Task: estimate the r2SCAN+rVV10 result for one Sc atom on free-standing monolayer h-BN with a single N vacancy (at the transition state for passing through).
Answer: E$_{def}$ of the sheet 6.60 eV

Task: estimate the DD-PBE0 result for (O$_{2}$)_i in amorphous In–Ga–Zn–O (In:Ga:Zn = 5:1:6) (site: beside a void, form at q = 0: triplet O$_{2}$, metal bonds: none on either O) (remark: a learned potential made the glass; not checked against measurements, and a related check on crystals missed; one site in one model).
Answer: correlation energy U 0.98 eV

Q: What does rev-vdW-DF2 give for the surface reaction SiF$_{2}$I$_{2}$* → SiF$_{2}$I* + I* on the Si-terminated IrSi(011) surface (axes b < a < c) (remark: this method missed its lab check)?
A: The activation energy from the adsorbed reactant is 0.12 eV and the transition-state level on the energy profile, with the gas-phase reactant as zero is -0.50 eV.

Task: estimate the r2SCAN meta-GGA result for Al-terminated D022 Al3Ti(101) with a flat, clean surface (cut with its top layer 0.87 Å above the next (Al) layer, termination variant 1, primitive surface cell) (remark: not checked against measurements).
Answer: fraction of electrons reflected into a different band 0.08

Task: estimate the r2SCAN+rVV10 result for antipolar o-Hf$_{0.5}$Zr$_{0.5}$O$_{2}$ (Pbca) (epitaxially strained to the (111) plane of the polar phase at -1% biaxial strain, in its own lowest-energy orientation, single Hf$_{16}$Zr$_{16}$O$_{64}$ SQS).
Answer: cell volume per cation 32.96 Å3 and mean in-plane stress (tensile positive) -3.3 GPa

Q: What does RPBE//r2SCAN+rVV10 give for the reaction H* + H* → H2(g) (recombinative desorption) at neighbouring atoms of two dimers in one row (Ge-H and Ge-H) on H-covered Ge(001)-2×1 doped with a single B atom at the first atom's dimer-partner site (B not H-terminated, 2.56 nm² slab cell) (remark: r2SCAN+rVV10 missed its lab check on barriers)?
A: The ΔE‡ is 1.36 eV and the energy barrier of the reverse surface reaction, from adsorbed products is 0.39 eV.

Q: What does harmonic transition-state theory on RPBE//rev-vdW-DF2 give for the surface reaction Ir(CH$_{2}$CHCH$_{2}$)(ads) + O(ads) → Ir(CH$_{2}$CHCH)(ads) + OH(ads) on Ir(211)?
A: The log10 k$_{fwd}$ (s⁻¹ per site, unit coverages) at 200 °C is -3.1, the log10 k$_{fwd}$ (s⁻¹ per site, unit coverages) at 300 °C is -0.3, the log10 k$_{fwd}$ (s⁻¹ per site, unit coverages) at 400 °C is 1.6 and the base-10 logarithm of the per-site reverse rate constant in s⁻¹ at 300 °C and unit coverages is 0.5.

Q: What does rev-vdW-DF2 give for the reaction Rh(acac)3(g) + AlCl3(g) + 12 H2(g) → RhAl(s) + 15/2 C2H4(g) + 3 HCl(g) + 6 H2O(g) (acac: acetylacetonate) (remark: this method missed its lab check, putting depositions too far uphill)?
A: The ΔE$_{el}$ for the reaction is 1.81 eV, the Gibbs reaction energy at 200 °C, all gases at 1 bar each is -0.32 eV, the Gibbs reaction energy at 300 °C, all gases at 1 bar each is -1.02 eV and the Gibbs reaction energy at 400 °C, all gases at 1 bar each is -1.67 eV.

Task: estimate the r2SCAN + T-matrix and Boltzmann transport result for an interstitial Mg atom in zinc-blende BN (q = +2, defect density 1×10²⁰ cm⁻³, RTA at 300 K, without phonon-carrier scattering) (remark: this method missed its lab check on dopants that give free carriers; the defect's scattering is probably a little low).
Answer: phonon frequency at 50% cumulative lattice thermal conductivity 4.9 THz and phonon mean free path at 50% cumulative thermal conductivity 750 nm

Q: What does r2SCAN+rVV10 give for the reaction HF(g) → HF(surface, split or whole) on initially clean, siloxane-terminated α-quartz SiO$_{2}$(0001) surface after adsorption of 1.4 HF molecules per nm² (1.44 nm² surface cell) (remark: not checked against measurements; a rebuilt layer, which a real surface needn't reach)?
A: The mean ΔE$_{rxn}$ from zero up to this coverage is -1.39 eV and the avg. reaction energy, initial coverage 0.7 nm⁻², final coverage as stated is -1.37 eV.

Task: estimate the r2SCAN meta-GGA result for (La,Ga):ZrO$_{2}$, tetragonal P42/nmc, 6.25% La plus 6.25% Ga cation-site substitution with compensating vacancies on 3.12% of O sites (0 GPa, Zr$_{28}$La$_{2}$Ga$_{2}$O$_{62}$ quasirandom supercell, single configuration) (remark: the same calculation in r2SCAN+rVV10 missed its lab check; the polar phase is strongly distorted).
Answer: total energy difference with respect to the polar Pca2_1 polymorph -30.0 meV per formula unit

Task: estimate the r2SCAN (VASP) result for Sb on Ga's site at the antiphase boundary on (110) in GaP (F-43m) (after sliding sideways from the ideal structure, charge 0).
Answer: defect relaxation volume away from the fault, in the bulk-like region 15.8 Å3

Task: estimate the r2SCAN+rVV10 result for ferroelectric t-PbTiO$_{3}$(001) (P4mm) between (001)-oriented rhodium plates with no voltage across them (17 cation planes thick, ending in PbO, fcc Rh strained to fit the film, abrupt single-domain model, at the interface that the polarization points toward) (remark: not checked against measurements).
Answer: height of the first electrode layer above the film's outermost cations 2.61 Å, rumpling of the electrode's first atomic plane 0.08 Å, areal Bader charge density of the nearer half of the electrode -1.45 e/nm², mean Bader charge q$_{Bader}$ of the film's outermost O -1.16 e and signed distance from the film's outermost cation plane to its outermost oxygen atom (outward positive) -0.47 Å

Q: What does ωB97M-V/SMD//B3LYP-D4 with 12 explicit outer waters plus a DLPNO-CCSD(T) correction found without them give for the aqueous half-reaction [Sn(OH)(H2O)5]³⁺ + 2 e⁻ ⇌ [Sn(OH)(H2O)3]⁺ + 2 H2O (remark: the method's mean absolute error on like measurements is 0.09 V)?
A: The E° vs SHE is 0.15 V.

Q: What does BEEF-vdW on rev-vdW-DF2 geometries give for an ordered monolayer of the carboxylic acid C9H18O2 (R-COOH → RCOO* + H*, R = octyl, H* on a surface anion) on bare Cu2O(111) (3.23 molecules per nm², 1 per cell) (remark: this kind of calculation missed its lab check; such changes were mostly too negative; a non-stoichiometric surface may be more stable; protons moved, so the layer isn't quite the equation's product; includes a rearrangement of the surface)?
A: The ΔWF upon coating (vacuum-level offset, band bending not included) is -1.33 eV.

Task: estimate the HSE06 hybrid DFT result for substitutional N at the O site in low-density amorphous InGaZnO$_{4}$ (ρ = 5.24 g/cm³) (O site, pre-defect bonds 2.02/2.04 Å to Zn and 2.22/2.23 Å to In, E$_{F}$ = E$_{C}$, vs. ½N$_{2}$ and ½O$_{2}$) (remark: a learned potential made the glass; not checked against measurements, and a related check on crystals missed; one site in one model; includes a lasting rearrangement of the glass).
Answer: E^f (q = +1) 5.73 eV

Q: What does TASK give for an As vacancy near where Al$_{2}$O$_{3}$ meets the cation-terminated (001) face of In$_{0.5}$Ga$_{0.5}$As (cation-terminated In$_{0.5}$Ga$_{0.5}$As(001)/Al$_{2}$O$_{3}$, lower face, interface 2, 7.9 Å inside the In$_{0.5}$Ga$_{0.5}$As, 2 Ga + 2 In site coordination) (remark: one site in one model; a metastable level in HSE06; the same calculation in HSE06 missed its lab check)?
A: The E(+1/0) − E$_{V}$, with E$_{V}$ of In$_{0.5}$Ga$_{0.5}$As is 0.63 eV and the E(0/-1) − E$_{V}$, with E$_{V}$ of In$_{0.5}$Ga$_{0.5}$As is 0.60 eV.

Task: estimate the ωB97M-V/C-PCM//B3LYP-D4 result for H$_{3}$O⁺-mediated Si–C bond hydrolysis in Si(NH$_{2}$)$_{3}$–CH$_{2}$SiH$_{3}$ (SiCN cluster model) in aqueous solution (associative attack at 1 molar etchant, with 3 more water molecules included explicitly) (remark: this method missed its lab check; the change with temperature is unreliable; probably overstates the barrier, as another protonated group would leave first).
Answer: log10 of the per-bond transition state theory rate in s⁻¹ at 80 °C in 1 M etchant -9.3 and log10 of the per-bond transition state theory rate in s⁻¹ at 160 °C in 1 M etchant -5.2

Task: estimate the r2SCAN on r2SCAN+rVV10 geometries result for a Te atom (bonded to 2 C) of gaseous diisopropyltellurium (Te(iPr)2) (in the isolated-molecule limit).
Answer: ground-state q$_{Bader}$(Te) 0.30 e and atoms-in-molecules (AIM) charge on Te with the core vacancy present and its charge counted 0.40 e

Task: estimate the RPBE//rev-vdW-DF2 result for the reaction MoHCp(CO)3* → MoH(cyclo[CCHCHCHCH])(CO)3* + H* on Mo(110) (remark: a much lower path may exist; it probably has a faster way to split).
Answer: activation energy from the adsorbed reactant 2.03 eV and transition-state level on the energy profile, with the gas-phase reactant as zero -0.86 eV

Task: estimate the r2SCAN meta-GGA result for Mo-terminated A15 Mo3Al(111) with a flat, clean surface (primitive surface cell) (remark: not checked against measurements).
Answer: fraction of electrons reflected into a different band 0.63

Q: What does one-shot HSE06 on r2SCAN+rVV10 orbitals and geometries give for a slab model of the orthorhombic Pca21 HfO$_{2}$ (010) surface (free-standing, 6 cation layers) (polar axis along c, under +1.5% biaxial strain, clean surfaces) (remark: not checked against measurements; it may have no barrier to the lower form; only metastable; the k-mesh can miss a band edge)?
A: The two-surface average ionization energy (IE) is 8.18 eV, the E$_{ea}$ averaged over the two sides is 2.77 eV and the theoretical electronic band gap (counting any surface states) is 5.40 eV.

Task: estimate the transition-state theory on optB88-vdW//r2SCAN+rVV10 result for Mo(CO)6 adsorbed on a full inhibitor layer of acetylacetone (enol) (bound by Hacac → C5H7O2* + ½ H2; 2.7 per nm²) on W (110), bare (at a gas pressure of 10 Pa, in a 1.48 nm² simulation cell) (remark: not checked against measurements; with estimated vibrations).
Answer: log10 of the equilibrium fractional coverage of the molecular (non-dissociated) precursor state at 250 °C, ignoring its reactions -8.6

Q: What does rev-vdW-DF2 give for O$_{2}$ adsorbed on CO-precovered Rh(111) with 6.0 CO per nm² (surface cell area 1.01 nm²)?
A: The q$_{Bader}$(ads) is -0.67 e, the adsorption-induced work function shift Δφ is -0.03 eV and the wavenumber of the stiffest harmonic adsorbate mode is 725 cm-1.